Computed values

Formula  System  Method  Remark  Result
[Ni(H2O)6]²⁺ + C2H3N3 ⇌ [Ni(C2H3N3)(H2O)5]²⁺ + H2O in water  ligand, in any protonation state: 1,2,4-triazole  r2SCAN-D4/SMD//B3LYP-D4 with no outer waters  the same calculation in ωB97M-V/SMD missed its lab check; the method's mean absolute error on like measurements is 8.8 log units  log stability constant (log₁₀ K) at 25 °C 2.0
pristine copper (111) substrate  surface Cu atom (bonded to 9 Cu, and to I of the adsorbate; level with the adsorbate-free surface's top heavy atom; one of 6 alike) beside reacted I2 (split into 2 × I (on Cu)), adsorbate coverage of 1.14 per nm²  r2SCAN+rVV10  other products may be lower  shortest Cu-Cu bond distance 2.49 Å; max. Cu-Cu bond distance 2.58 Å; Cu–I bond length to the adsorbate 2.66 Å